First-principles data

DFT (r2SCAN) predicts that Al3 Ru2 (I4/mmm, #139) has a resistivity at 300 K of 8.4 μΩ cm.
DFT (r2SCAN) gives As1 Ni1 Zr2 (P21/m, #11) a resistivity at 300 K of 50.0 μΩ cm.